crystal	symmetry	system	method	remark	result
CoNiSi2	P4/mmm	-1.2% biaxial strain in the (100) plane	GFN1-xTB (tight binding)	-	wavenumber of the lowest-lying optical phonon at the Brillouin zone centre (negative if imaginary) 64.52 1/cm
TiVCN	P4/mmm	-	PET-MAD-S 1.6 (machine-learned potential)	-	wavenumber of the lowest-lying optical phonon at the Brillouin zone centre (negative if imaginary) 160.6 1/cm
CuAlSSe	R3m	-	DFT (PBE)	-	wavenumber of the lowest-lying optical phonon at the Brillouin zone centre (negative if imaginary) 54.81 1/cm
Nb-Ir compound NbIr3	Pm-3m	-	DFT (r2SCAN)	-	wavenumber of the lowest-lying optical phonon at the Brillouin zone centre (negative if imaginary) 135.4 1/cm
barium sulphide	P63/mmc	+1.6% uniaxial strain along [1-100]	DFT (PBE)	-	wavenumber of the lowest-lying optical phonon at the Brillouin zone centre (negative if imaginary) 45.07 1/cm
2H-tungsten diselenide	-	+2% uniaxial strain along [11-20]	DFT-LDA	-	wavenumber of the lowest-lying optical phonon at the Brillouin zone centre (negative if imaginary) 28.34 1/cm
Ti-Cu-Al compound TiCuAl2	R3m	-	PET-OMat-S (machine-learned potential)	-	wavenumber of the lowest-lying optical phonon at the Brillouin zone centre (negative if imaginary) 86.51 1/cm
theophrastite (H2NiO2)	-	-0.75% biaxial strain in the (0001) plane	r2SCAN+rVV10	-	wavenumber of the lowest-lying optical phonon at the Brillouin zone centre (negative if imaginary) 335.9 1/cm
Ag3Al5	Amm2	-	EAM (force field)	-	wavenumber of the lowest-lying optical phonon at the Brillouin zone centre (negative if imaginary) 73.55 1/cm
GeSi7	Pm	-	DFT-LDA	-	wavenumber of the lowest-lying optical phonon at the Brillouin zone centre (negative if imaginary) 82.81 1/cm
GaAl2AsSb2	P3m1	-2.25% biaxial strain in the (0001) plane	DFT-LDA	-	wavenumber of the lowest-lying optical phonon at the Brillouin zone centre (negative if imaginary) 44.54 1/cm
δ-tungsten mononitride	-	+1.6% uniaxial strain along [1-100], other dimensions held	SevenNet-0 (machine-learned potential)	-	wavenumber of the lowest-lying optical phonon at the Brillouin zone centre (negative if imaginary) 294.0 1/cm
AlB2-type scandium diboride	P6/mmm	-	RPBE	-	wavenumber of the lowest-lying optical phonon at the Brillouin zone centre (negative if imaginary) 395.9 1/cm
4H-silicon carbide	-	-2% uniaxial strain along [11-20]	DFT (PBEsol)	-	wavenumber of the lowest-lying optical phonon at the Brillouin zone centre (negative if imaginary) 185.6 1/cm
GeSi4C5	I-4m2	-	DFT (PBE)	-	wavenumber of the lowest-lying optical phonon at the Brillouin zone centre (negative if imaginary) 182.6 1/cm
quaternary Heusler VMnCoAl	F-43m	-	DFT (PBE)	-	wavenumber of the lowest-lying optical phonon at the Brillouin zone centre (negative if imaginary) 226.8 1/cm
TaSbO5	Pm	-1.5% biaxial strain in the (001) plane	DFT (PBEsol)	-	wavenumber of the lowest-lying optical phonon at the Brillouin zone centre (negative if imaginary) 77.56 1/cm; one-third of the trace of the high-frequency dielectric tensor 4.536; orientationally averaged refractive index in the long-wavelength limit 2.130
ScIn2GaO6 (scandium indium gallium oxide)	R3	-	DFT (PBE)	-	wavenumber of the lowest-lying optical phonon at the Brillouin zone centre (negative if imaginary) 127.6 1/cm
Co5NiGe3Si3	Imm2	-	SevenNet-l3i5 (machine-learned potential)	doubtful: it relaxed to a cell whose proportions differ from the given one's by over 8%	wavenumber of the lowest-lying optical phonon at the Brillouin zone centre (negative if imaginary) -58.53 1/cm
SnSiO4	P-6m2	-	DFT (PBEsol)	-	wavenumber of the lowest-lying optical phonon at the Brillouin zone centre (negative if imaginary) -116.6 1/cm; one-third of the trace of the high-frequency dielectric tensor 2.263; orientationally averaged refractive index in the long-wavelength limit 1.504; birefringence Δn (n_e − n_o) 0.024
ZrCl4	P2/c	+1.2% uniaxial strain along [100]	PBE+D3(BJ)	-	wavenumber of the lowest-lying optical phonon at the Brillouin zone centre (negative if imaginary) 39.56 1/cm; one-third of the trace of the high-frequency dielectric tensor 3.353; orientationally averaged refractive index in the long-wavelength limit 1.831
BaPbZr2O6 (barium lead zirconium oxide)	Fm-3m	-	MACE-MPA-0+D3(BJ) (machine-learned potential)	-	wavenumber of the lowest-lying optical phonon at the Brillouin zone centre (negative if imaginary) -142.1 1/cm
Na3BiO4 (sodium bismuth oxide)	Cmmm	-1.6% biaxial strain in the (001) plane	DFT (PBEsol)	-	wavenumber of the lowest-lying optical phonon at the Brillouin zone centre (negative if imaginary) 66.19 1/cm
Ti2Si3C5	P3m1	+0.5% uniaxial strain along [0001]	DFT (PBEsol)	-	wavenumber of the lowest-lying optical phonon at the Brillouin zone centre (negative if imaginary) 84.76 1/cm
L12 Pt3Zn	-	-	AM05	-	wavenumber of the lowest-lying optical phonon at the Brillouin zone centre (negative if imaginary) 118.4 1/cm
nickel diarsenide	Pa-3	on the lattice of PtAs2	DFT (PBE)	-	wavenumber of the lowest-lying optical phonon at the Brillouin zone centre (negative if imaginary) 85.11 1/cm
HfMo2CN2	P-3m1	-	MACE-MPA-0 (machine-learned potential)	-	wavenumber of the lowest-lying optical phonon at the Brillouin zone centre (negative if imaginary) 62.28 1/cm
hexagonal zinc(II) selenide	-	+1.2% biaxial strain in the (10-10) plane	Stillinger-Weber (force field)	-	wavenumber of the lowest-lying optical phonon at the Brillouin zone centre (negative if imaginary) 79.81 1/cm
tungsten disulphide	-	two-dimensional (2D) nanosheet	SevenNet-0+D3(BJ) (machine-learned potential)	-	wavenumber of the lowest-lying optical phonon at the Brillouin zone centre (negative if imaginary) 214.4 1/cm
Na2PdO6 (sodium palladium oxide)	R-3	-	PET-OMat-S (machine-learned potential)	-	wavenumber of the lowest-lying optical phonon at the Brillouin zone centre (negative if imaginary) 90.12 1/cm
cubic double perovskite Ba2BiTaO6	-	+1.5% uniaxial strain along [001], other dimensions held	DFT (PBE)	-	wavenumber of the lowest-lying optical phonon at the Brillouin zone centre (negative if imaginary) -135.2 1/cm
titanium(II) sulfide	P-6m2	-2% uniaxial strain along [0001]	PET-OMAD-S (machine-learned potential)	-	wavenumber of the lowest-lying optical phonon at the Brillouin zone centre (negative if imaginary) 374.8 1/cm